Calculated properties

* AlHf3C2 MAX phase: HSE06 hybrid DFT average DOS within approximately ±0.4 eV of the Fermi level 0.193 states/eV per atom